Simulation summary

Formula	Symmetry	Functional	Remark	Energy of mixing from CdTe and ZnTe in the F-43m structure [meV/atom]
Cd₃ZnTe₄	P4̄3m	PBE	doubtful: it includes the strain energy of another functional's geometry	6.454